| Compound | Space group | Case | Functional | Calculated band gap [eV] |
|---|---|---|---|---|
| RhSn4 (100) | P4/nbm | 12.6 Å film | DFT-r2SCAN | 0.00 |
| Hf2Te | - | (100) film, about 8 Å thick | HISS | 0.00 |